optB88-vdW//rev-vdW-DF2 run on reaction of adsorbed ZrCl₄ with adsorbed AlH₃ to adsorbed AlH₃Cl and adsorbed ZrCl₃ on Al-terminated D0₂₃-ZrAl₃(110) (remark: this method puts whole depositions too far uphill) finished: ΔrE for separately adsorbed species = 0.84 eV
RPBE//rev-vdW-DF2 run on the reaction SiH2Cl2* → SiH2Cl* + Cl* on Si-terminated PtSi(011) (axes b < a < c) precovered with 3.8 CH3 per nm², 1.58 nm² cell (remark: not checked against measurements) finished: ΔrE for separately adsorbed species = -1.20 eV
rev-vdW-DF2 on r2SCAN+rVV10 geometries run on BPSG with an atomic ratio B:P:Si = 3:2:14 (modeled as Si₂₈B₆P₄O₇₅), reaction B-O + H2S → B-SH + H-O of one molecule with one B-O bond, at one 1.37 Å bond picked for a low transition state, with the attacked B bonded to 3 O, and the leaving O to 1 B and 1 Si at an angle of 118° to the bond (remark: the same calculation in r2SCAN+rVV10 missed its lab check on reaction energies; the glass is a bond-switching model; the attacked bond doesn't fully break) finished: net reaction energy E_rxn (reference: molecule in vacuum and empty glass matrix, negative values favorable) = 0.79 eV
rev-vdW-DF2 run on splitting of surface-bound SiH₄ into adsorbed SiH₃ and one hydrogen adatom on the silicon-terminated (112) face of tetragonal MoSi₂ precovered with 6.5 iodine atoms per square nanometer, 1.24 nm² cell (remark: not checked against measurements; the surface itself rearranges; the layer rearranges into a lower form than its reference; the layer has a lower arrangement that the search missed) finished: ΔrE for separately adsorbed species = 0.29 eV
rev-vdW-DF2 run on the reaction Si3H8* → SiH3SiH2SiH2* + H* on Co/Si-terminated CoSi(100) precovered with 8.5 Cl per nm², 1.17 nm² cell (remark: not checked against measurements; the surface itself rearranges; it may split as it lands; the layer rearranges into a higher form than its reference, and a lower one may exist) finished: ΔrE for separately adsorbed species = 0.62 eV
HSE06-D3(BJ)//r2SCAN+rVV10 run on clean GaAs(110), etch step (*As)2(*AsF)GaF → the surface without it + GaF(g) (GaF leaving; once the site has reacted with 1 F2), 1.35 nm² cell (remark: not checked against measurements; it's only for a move to another site) finished: reaction energy to the pre-desorption adsorbed state = 1.61 eV
rev-vdW-DF2 on r2SCAN+rVV10 geometries run on Hf₂Si₂O₅N₂ in non-crystalline form, reaction Hf-O + H2 → Hf-H + H-O of one molecule with one Hf-O bond, at one 2.33 Å bond picked as typical, with the attacked Hf bonded to 5 O and 2 N, and the leaving O to 1 Si and 2 Hf at angles of 87° and 108° to the bond (remark: the same calculation in r2SCAN+rVV10 missed its lab check on reaction energies; a learned potential made the glass; other bonds change too; the search is unsure in glasses with a metal; the attacked bond doesn't fully break) finished: net reaction energy E_rxn (reference: molecule in vacuum and empty glass matrix, negative values favorable) = 1.18 eV
rev-vdW-DF2//r2SCAN+rVV10 run on unpassivated Ta(110) surface, reaction NMe2* + H* → HNMe2 (ligand's removal by adsorbed hydrogen; following HNMe2 → NMe2* + H*), 1.23 nm² cell (remark: not checked against measurements) finished: reaction energy with products at infinite separation = 2.30 eV, pre-desorption reaction energy (to adsorbed products) = 1.07 eV, desorption energy E_des (gaseous product) = 1.23 eV
RPBE//rev-vdW-DF2 run on reaction HfCpCl3* → HfCpCl2* + Cl* on Hf/N-terminated HfN(100) (remark: this method puts whole depositions too far uphill) finished: ΔrE for separately adsorbed species = -0.37 eV
optB88-vdW//rev-vdW-DF2 run on elementary step BH₂OC(CH₃)(CHC(CH₃)(O))* → BHOC(CH₃)(CHC(CH₃)(O))* + H* over the Rh(100) slab (remark: not checked against measurements; a lower, chelated state may have been missed; a bond is so stretched that an adsorbate may be little more than its pieces) finished: ΔrE for separately adsorbed species = -0.22 eV
r2SCAN+rVV10 run on Ge(110) with a monolayer of H (one on each outermost Ge atom), etch step (*Ge)(*GeH)2Ge• + BCl3(g) → (*Ge)(*GeH)2GeCl + BCl2(g) (the dangling bond taking Cl from BCl3), 1.36 nm² cell (remark: not checked against measurements; the product is barely a minimum) finished: reaction energy ΔEr (free reactants to adsorbed products, desorption excluded) = 0.94 eV, desorption energy E_des of the volatile product = 0.28 eV
optB88-vdW//rev-vdW-DF2 run on CHCC* → CCC* + H* on Al/Cu-terminated η2-CuAl(001) (axes b < c < a) (remark: not checked against measurements) finished: ΔrE for separately adsorbed species = 1.38 eV